| compound | space group | functional | result |
|---|---|---|---|
| H2BOF3 | P21/c | r2SCAN+SOC | VB spin splitting 0.00 meV; coefficient α of the SOC-induced valence-band spin splitting 0.00 eV Å; conduction-band spin splitting 0.00 meV; linear spin-splitting coefficient of the conduction band 0.00 eV Å |
| Nb2ScMgN4 | P2/m | r2SCAN | single-crystal elastic constant C46 33.2 GPa |
| Np2Cl8F | P-1 | r2SCAN+rVV10 | ratio of bulk to shear moduli (K/G) 2.18; P-wave velocity V_P 2.45 km s⁻¹; shear sound velocity 1.30 km s⁻¹; mean sound velocity v_m 1.46 km s⁻¹; Debye temperature (Θ_D) 142 K; minimal lattice thermal conductivity (k_min) 0.30 W/m-K |
| BiNa6F12 | P-1 | r2SCAN | density of states effective mass for electrons 17 m_0; effective conduction band density of states (300 K) 1.8e+21 cm^-3; splitting between the lowest CB and the next like-spin CB 0.36 eV; energy separation to the opposite-spin conduction band minimum 0.39 eV; density of states effective mass of holes 22 m_0; N_v at 300 K 2.6e+21 cm^-3 |
| Cu2PtPd | P4/mmm | r2SCAN | average Bader charge of Pd -0.24 e; average Bader charge of Pt -0.44 e; average Bader charge of Cu 0.34 e |
| Nb3Se5 | P1 | r2SCAN | ratio of bulk to shear moduli (K/G) 1.46; P-wave velocity V_P 4.67 km s⁻¹; shear sound velocity 2.79 km s⁻¹; mean sound velocity v_m 3.09 km s⁻¹; Debye temperature (Θ_D) 334 K; minimal lattice thermal conductivity (k_min) 0.75 W/m-K |
| GaCoNiO4 | P4122 | r2SCAN+U | basal-plane hole effective mass 7.1 m_0; m_h* along c 2.2 m_0 |
| Y4IrAl | F-43m | r2SCAN | absorptive part of the interband relative permittivity at 3 eV 12; absorptive part of the interband relative permittivity at 5 eV 8.1 |
| SnMgAg2Te4 | I-4 | r2SCAN+rVV10 shifted to the HSE06 gap | calculated absorption onset relative to the band gap 0.09 eV; direct-transition absorption onset at α = 10 × 10⁴ cm⁻¹ 1.78 eV; direct-transition absorption coefficient α(589 nm) 32 per μm; photovoltaic efficiency limit of a 0.5 μm film from direct optical transitions 30.3 % |
| Al2Mg15La2 | R-3m | r2SCAN | cell volume per atom 23.8 A^3/atom |
| CaZnF4 | Cmc21 | r2SCAN | ratio of bulk to shear moduli (K/G) 3.08; P-wave velocity V_P 5.23 km s⁻¹; shear sound velocity 2.49 km s⁻¹; mean sound velocity v_m 2.80 km s⁻¹; Debye temperature (Θ_D) 356 K; minimal lattice thermal conductivity (k_min) 1.0 W/m-K |
| ZrTaSe4 | C2/m | r2SCAN+rVV10 | unscreened Drude plasma energy 3.43 eV; unscreened plasma energy (minimum over polarisation directions) 1.14 eV; ħω of the lowest plasmon 19.85 eV; solar-weighted absorptance of an optically thick sample 61 %; fraction of daylight transmitted by a 10-nm-thick film 49 %; spectral width of the hyperbolic regime 0.46 eV |
| CoCuSb | P4/nmm | r2SCAN | per-atom electron population of the occupied Co(3d) states 7.9; mean energy of the filled cobalt 3d states measured from the Fermi level -2.25 eV; per-atom electron population of the occupied Cu(3d) states 9.7; mean energy of the filled copper 3d states measured from the Fermi level -3.14 eV; per-atom electron population of the occupied Sb(5s) states 1.7; mean energy of the filled antimony 5s states measured from the Fermi level -9.86 eV |
| NbNiSr2O6 | I4/m | r2SCAN+U | absorptive part of the interband relative permittivity at 0.5 eV 4.1; absorptive part of the interband relative permittivity at 0.75 eV 5.7; absorptive part of the interband relative permittivity at 1 eV 3.7; absorptive part of the interband relative permittivity at 1.25 eV 2.7; absorptive part of the interband relative permittivity at 1.5 eV 3.4; absorptive part of the interband relative permittivity at 2 eV 1.9 |
| PtMnCaGe2 | I-4m2 | r2SCAN | electronic density of states at the Fermi level N(E_F) 0.31 per eV per atom |
| Ga2PdMg3Y3 | P-62m | r2SCAN | formation energy -0.63 eV atom⁻¹ |